Simulation summary

cassiterite (tin dioxide), P_{O}, charge +3, P relaxed off the site, like an interstitial beside a vacancy, no free-carrier scattering, 1e20 defects/cm³, averaged over directions by r2SCAN + T-matrix and Boltzmann transport (remark: this method missed its lab check on dopants that give free carriers; the defect's scattering is probably a little low) -> reduction of the lattice thermal conductivity at 300 K 57 %, added thermal resistivity at 300 K 28 m K/kW
4H-silicon carbide, Rh_{C}, 4H polytype, quasi-cubic (k) C site, charge -1, Rh relaxed off the site, no free-carrier scattering, 1e20 defects/cm³, averaged over directions by r2SCAN + T-matrix and Boltzmann transport (remark: this method missed its lab check on dopants that give free carriers; the defect's scattering is probably a little low) -> reduction of the lattice thermal conductivity at 300 K 67 %, added thermal resistivity at 300 K 4.7 m K/kW
B1 magnesium oxide, Pᵢ, charge -1, no free-carrier scattering, 1e20 defects/cm³ by PBEsol (partly with r2SCAN force constants) + T-matrix and Boltzmann transport (remark: the same calculation in r2SCAN missed its lab check on dopants that give free carriers; the defect's scattering is probably a little low) -> reduction of the lattice thermal conductivity at 300 K 42 %, added thermal resistivity at 300 K 14 m K/kW
β-gallium oxide, Pb_{Ga}, octahedral Ga site, charge +1, no free-carrier scattering, 1e20 defects/cm³, averaged over directions by HSE06 (partly with r2SCAN force constants) + T-matrix and Boltzmann transport (remark: the same calculation in r2SCAN missed its lab check on dopants that give free carriers; the defect's scattering is probably a little low; probably a little high, from the phonon mesh) -> reduction of the lattice thermal conductivity at 300 K 22 %, added thermal resistivity at 300 K 17 m K/kW